{"compound": "(111) surface of TiN with a full oxygen overlayer where the next nitrogen layer would lie and hydrogen on every third oxygen atom", "system": "surface Ti atom (bonded to 3 O, and to O of the adsorbate; 0.6 Å above the adsorbate-free surface's top heavy atom) beside adsorbed atomic O, θ = 1.08 nm⁻²", "method": "r²SCAN on r²SCAN+rVV10 geometries", "remark": "an idealized termination; a bond of the surface opens", "ground-state Bader charge of Ti [e]": 2.22, "Q_Bader of Ti (final state, incl. core-hole charge) [e]": 1.88}